Calculated properties

individual tin adatom on the surface of monolayer 1T-PtSe2; rev-vdW-DF2 (remark: the same calculation in r2SCAN+rVV10 missed its lab check on barriers); lowest hopping diffusion barrier: 0.161 eV
Nb(iPr)F4 + e⁻ → NbF4⁻ + (CH3)2CH• (gas phase); ωB97M-V//ωB97X-D3(BJ) (remark: not checked against measurements); thermochemical threshold at 0 K: 0.40 eV
SiO2/GaN (polar faces), added F atom (bonded to 2 Ga at 1.93 to 1.95 Å with an angle of 145°; 0.2 Å into the GaN from the interface at the Ga face (0001) of GaN) at an N vacancy with added F (charge 0; 0.2 Å into the GaN from the interface at the Ga face (0001) of GaN) in a stack; PBEsol ΔSCF on HSE06 geometries (remark: atoms' shifts narrowly missed their lab check; one small model of the interface); F 1s BE referenced to the GaN VBM (calibrated to a single experimental peak): 684.11 eV
product complex of the gas-phase protolysis Sc(Me-amd)Cp2 + CH3OH → Sc(CH3O)Cp2 + HMe-amd, singlet; HMe-amd: N,N'-dimethylacetamidine, Me-amd: N,N'-dimethylacetamidinate; PW6B95-D3(BJ)//ωB97X-D3(BJ) (remark: not checked against measurements); ΔH_298 with respect to the isolated reactants: -83.8 kJ mol⁻¹
amorphous In-Ga oxide (In:Ga = 1:5), O atom (of a hydroxyl; neighbours Ga at 1.90 Å (which has 4 O), Ga at 2.06 Å (5 O); H at 0.977 Å; 0.98 Å from the defect) at interstitial H (charge +1; as a hydroxyl; nearest metals Ga at 2.4 Å, Ga at 2.6 Å, Ga at 2.9 Å, Ga at 2.9 Å and In at 3.1 Å), 1 eV broadening, energy scale calibrated to ZnO's measured peak; r2SCAN with half a core hole (remark: not checked against measurements; a learned potential made the glass; includes a lasting rearrangement of the glass); peak absorption cross section at the oxygen K edge (1st peak out of 3): 1.23 Mb; σ_peak (O K-edge, 2nd of 3 peaks): 1.13 Mb; O K-edge XAS peak height (absolute cross section, 3rd of 3 peaks): 0.48 Mb
C diffusion along the coincidence interface of Cu(111) with Si-terminated 3C-SiC(111), 13:9 coincidence cell, rotation angle 13.9°, SiC strained by -1.4% and -1.4%; r²SCAN (remark: this method missed its lab check; an idealized interface); carbon interstitial migration energy in the [-101] direction: 0.88 eV; carbon interstitial migration energy in the [1-21] direction: 0.88 eV
Al on Hf's site in a stack of amorphous HfO2 between Ru(0001) electrodes, in a-HfO2, 5.5 Å from the outermost atomic plane of the electrode at interface 1, coordinated by 8 O, 10.5×10¹³ cm⁻²; HSE (remark: one site in one model; includes a wider rearrangement of the stack; run without spin; a hybrid's energy for a metal is a doubtful reference; not checked against measurements); E_f at the electrode Fermi level, relative to fcc Al and hcp Hf: 1.92 eV
gas-phase reaction BCl3 + CH3SH → BCl2SCH3 + HCl; transition-state theory with Eckart tunneling on ωB97M-V//ωB97X-D3(BJ) (remark: this method missed its lab check on rates); log₁₀ reaction probability per collision (100 °C, high-pressure limit): -14.2; log₁₀ reaction probability per collision (200 °C, high-pressure limit): -12.3; log₁₀ reaction probability per collision (300 °C, high-pressure limit): -10.9; log₁₀ reaction probability per collision (400 °C, high-pressure limit): -9.9
amorphous indium gallium zinc oxide with an atomic ratio of In:Ga:Zn = 1:3:2, O atom (bonded to 2 In and 2 Ga at 1.86 to 2.35 Å), no defects, quench #6; HSE06 on r2SCAN geometries (remark: such values missed their lab check; a learned potential made the glass); C_Q(¹⁷O): -3.47 MHz
CH3 on Co/Si-terminated CoSi(100) + 0.6 iPr-dad/nm² precoverage, 1.56 nm² cell, iPr-dad: 1,4-diisopropyl-1,4-diazabutadiene; RPBE//rev-vdW-DF2 (remark: the same calculation in rev-vdW-DF2 missed its lab check on clean surfaces; the clean surface's cell may differ in width); E_ads − E_ads(clean surface), positive if weaker: 0.04 eV
the reaction MoH2* → MoH* + H* on Mo/Si-terminated tetragonal MoSi2(110); optB88-vdW//rev-vdW-DF2 (remark: this method puts whole depositions too far uphill); reaction energy with each species adsorbed separately: 0.76 eV
non-crystalline Ga-Zn oxide of metal composition Ga:Zn = 2:1, interstitial H (charge 0; as H on metal; nearest metals Zn at 1.7 Å, Ga at 1.9 Å, Ga at 2.6 Å, Zn at 2.8 Å and Ga at 3.4 Å); HSE (remark: not checked against measurements; a learned potential made the glass; the structure isn't a minimum in HSE06); formation energy of this charge state above the mean of its two neighbours, positive if never stable, hydride only at -1: 2.10 eV
amorphous indium gallium zinc oxide with an atomic ratio of In:Ga:Zn = 5:1:3, Zn atom (neighbours O at 2.03, 2.06, 2.08 and 2.13 Å; H at 1.68 Å; nearest metal In at 2.88 Å; 1.68 Å from the defect) at interstitial H (charge -1; as H on metal; nearest metals Zn at 1.7 Å, In at 1.9 Å, In at 2.7 Å, In at 3.3 Å and Ga at 3.3 Å); r²SCAN (remark: not checked against measurements; a learned potential made the glass; usually not the lowest form at this charge; without the cell's charged background, about 0.2 eV higher per unit of positive charge; with the core hole its sign may differ); initial-state Zn 1s binding energy relative to the average for zinc in the defect-free film: 0.29 eV; initial-state contribution to the Zn 1s binding energy shift, referenced to the same atom with no defect present: -0.09 eV
rutile GeO2 (P42/mnm), Ag on Ge's site, charge -1, spin 1, about D2h symmetry, nucleus: Ge with 6 O at 1.84 to 1.92 Å, 3.44 Å from the atom with the most spin, mean of 4 alike; PBEsol on HSE06 geometries; ⁷³Ge quadrupolar coupling constant: 10.3 MHz; integrated spin magnetization in the atom's Voronoi volume: 0.002 electrons
hydroxylated monoclinic HfO2(-111), with 2.3 terminal OH and 2.3 bridging OH per nm², surface O atom (bonded to H and Hf, and to Al of the adsorbate; donating an H bond to O; level with the adsorbate-free surface's top heavy atom) beside intact adsorbed Al(NMe2)3, coverage 0.76 per nm²; HSE06 ΔSCF on r2SCAN+rVV10 geometries (remark: its lab check passed, but had no case like this); binding energy E_b of the oxygen 1s level with respect to the vacuum level of the surface without adsorbates (calibrated to one measured line): 537.03 eV; ΔBE(O 1s) vs. the substrate peak: 1.83 eV
GaAs (gallium(III) arsenide), S_As-Ga_As pair, ground-state structure at each charge state q; DD-r2SCAN (remark: the spin is unsure); (+1/0) thermodynamic transition level above the valence band edge: 0.22 eV; dε(+1/0)/dP, referenced to the VBM: -5 meV/GPa; pressure coefficient of the energy separation from the (+1/0) level up to the CBM: 119 meV/GPa
non-crystalline In-Zn oxide of metal composition In:Zn = 1:3, Zn atom (bonded to 4 O at 1.92 to 2.07 Å), no defects, quench #6; r²SCAN (remark: such values missed their lab check; a learned potential made the glass); zinc-67 quadrupolar coupling C_Q: -22.6 MHz; asymmetry η_Q of the quadrupole coupling tensor: 0.76
a Si vacancy near the interface of SiO2 on 4H-SiC(11-20), 5.3 Å into the 4H-SiC from interface 1, at a site bonded to 4 C; HSE (remark: one site in one model; shallow levels aren't counted; the defect moves or rebonds away from this site); trap charge state in equilibrium with E_F at E_v of 4H-SiC: 2 e; lowest-formation-energy charge state at the 4H-SiC conduction band minimum: -3 e
beta-trisilicon tetranitride, Se_N, charge -2, spin 1/2, on the N site with 3 Si at a mean 1.74 Å, about C1 symmetry, nucleus: Si with 3 N at 1.78 to 1.81 Å and 1 Se at 2.33 Å, with the most spin; r2SCAN on HSE06 geometries (remark: this charge is never the stable one; the isotropic part lacks core polarization); isotropic ²⁹Si hyperfine parameter A_iso: -461 MHz; ²⁹Si anisotropic hyperfine parameter b (with A∥ = a + 2b): -34.2 MHz
monoclinic HfO2(001) on amorphous SiO2, Si atom (bonded to 3 O at 1.60 to 1.66 Å and 1 Si at 2.38 Å; 1.4 Å from the defect's centre; 1.4 Å into the amorphous SiO2 from the interface) at an O vacancy (charge 0; 1.9 Å into the amorphous SiO2 from the interface) in a stack; HSE06 ΔSCF (remark: atoms' shifts narrowly missed their lab check; one small model of the interface; the frozen core made Si's shifts 12% too large in test molecules); Si 2p XPS peak shift toward higher binding energy from the average position inside the amorphous SiO2 before the defect is introduced: -1.05 eV
amorphous Ga-Zn oxide (Ga:Zn = 1:5), Ga atom (neighbours O at 1.79, 1.86 and 1.90 Å; H at 1.59 Å; nearest metal Zn at 3.00 Å; 1.59 Å from the defect) at an O vacancy holding one H (charge -1; as H on metal; the missing O was bonded to 1 Ga and 3 Zn; nearest metals Ga at 1.7 Å, Zn at 1.8 Å, Zn at 2.3 Å, Zn at 2.6 Å and Zn at 3.1 Å); r²SCAN (remark: such values missed their lab check; a learned potential made the glass; it may ionize in a larger cell; metals trap two of the electrons, and in HSE06 such forms are almost never as stable as charge +1); ⁷¹Ga C_Q: -20.0 MHz; asymmetry η_Q of the quadrupole coupling tensor: 0.61
Ge dangling bond backed by two O and one Ge near the GeO2/Ge(001) interface (model 2), 1.1 Å into the amorphous GeO2 from interface 1, total charge 0, reaction: Ge-H + HF → Ge-F + H2; r²SCAN (remark: one path at one site in one model; not checked against measurements); forward energy barrier: 1.57 eV; barrier height for the reverse reaction: 1.25 eV; energy of the final state relative to the initial state: 0.32 eV
A-type lanthanum(III) oxide, H_i-Si_La pair, charge +1, spin 1/2, about C1 symmetry, nucleus: La with 7 O at 2.34 to 2.75 Å, 6.74 Å from the atom with the most spin; r2SCAN on HSE06 geometries (remark: hardly checked against measurements for such a metal; this charge is never the stable one; probably depends on the cell's size; the orbital term is left out, and may be large; the isotropic part lacks core polarization); ¹³⁹La isotropic hyperfine coupling constant: 22.6 MHz; ¹³⁹La dipolar hyperfine term A_dip (A∥ = A_iso + 2A_dip): -0.39 MHz
wurtzite AlN (P63mc), Zr on Al's site next to a vacancy of Al, charge -1, spin 1/2, about C1 symmetry, nucleus: Al with 4 N at 1.88 to 1.90 Å, 4.6 Å from the atom with the most spin; DD-PBE0 on HSE06 geometries; ²⁷Al C_Q: 2.28 MHz; integrated spin magnetization in the atom's Voronoi volume: 0.004 electrons
ordered In0.75Al0.25As (P-43m, cubic), Pd_In, alloy with ordered site occupancies; r2SCAN+rVV10 with HSE06 band edges; most positive stable charge state: 1 e; lower limit of the stable charge states: -1 e
Al3 Ir1 (P6_3/mmc, hexagonal), unsupported 0.39-nm-thick nanosheet with (0001) faces, made, 3 atomic planes thick, aluminum outermost on each side, initially 1.32 Å from the aluminum–iridium plane beneath; PBEsol on rescaled r2SCAN geometries (remark: this method missed its lab check on elements' work functions; run without spin, though it may be magnetic); work function Φ: 3.47 eV
clean copper (110) surface, ordered monolayer of the phosphonic acid C4H11O3P (R-PO(OH)2 → RPO3H* + ½ H2, R = butyl); optB88-vdW on rev-vdW-DF2 geometries (remark: not checked against measurements; a thicker slab binds a little more weakly; a small difference, which magnifies errors); ΔE per added molecule (3.19 → 3.72 molecules/nm², ΔE < 0 favorable): -3.1 eV; ΔE per added molecule (3.72 → 4.46 molecules/nm², ΔE < 0 favorable): -2.7 eV
diamond-cubic Ge (Fd-3m), P on Ge's site next to a vacancy of Ge, at the measured lattice, charge 0, spin 1/2, about Cs symmetry, nucleus: Ge with 4 Ge at 2.45 to 2.46 Å, 4.16 Å from the atom with the most spin; DD-PBE0 on HSE06 geometries (remark: probably depends on the cell's size; sensitive to the k-mesh; rough, as it's sensitive to the k-mesh; the isotropic part lacks core polarization); isotropic ⁷³Ge hyperfine constant: -5.56 MHz; uniaxial part (A∥ − A_iso)/2 of the Ge-73 hyperfine tensor: -1.95 MHz
hexagonal boron nitride, Si_B-C_N pair, at the measured lattice, charge +1, spin 1/2, about Cs symmetry, nucleus: C with 2 B at 1.51 Å and 1 Si at 1.74 Å, part of the defect and with the most spin; DD-PBE0 on HSE06 geometries; ¹³C Fermi contact term a: 40.1 MHz; dipolar ¹³C hyperfine coupling constant T (A∥ = a_iso + 2T): 59.9 MHz; integrated spin magnetization in the atom's Voronoi volume: 0.660 electrons
InSb (space group F-43m) doped with 4.5×10²⁰ cm⁻³ Sn occupying 3.12% of the In sublattice, periodic dopant array, charge state q = 0, cell fixed to the undoped r2SCAN+rVV10 lattice, no SOC; TASK on r2SCAN geometries (remark: not checked against measurements); number of conduction electrons per impurity atom: 1
non-crystalline In-Zn oxide of metal composition In:Zn = 1:1, Zn atom (bonded to 4 O at 1.93 to 2.08 Å), no defects, quench #6; HSE06 on r2SCAN geometries (remark: such values missed their lab check; a learned potential made the glass); zinc-67 quadrupolar coupling C_Q: -21.1 MHz
TiSi2O6 in the amorphous state, one Kr atom, at one cell's bottleneck, in a ring of 1 Ti, 7 Si and 8 O atoms, centred 1.77 Å from the nearest atom of the undisturbed glass, closest contact Kr to O 2.76 Å; transition-state theory on r2SCAN+rVV10 (remark: not checked against measurements; a learned potential made the glass; uncertain by an order of magnitude or more; a real film may be far more permeable); log10 of that cell's dilute-gas permeability in mol/(m s Pa) at 25 °C: -44.6; log10 of that cell's dilute-gas permeability in mol/(m s Pa) at 200 °C: -33.5; log10 of that cell's dilute-gas permeability in mol/(m s Pa) at 400 °C: -27.8; log10 of that cell's dilute-gas permeability in mol/(m s Pa) at 900 °C: -22.1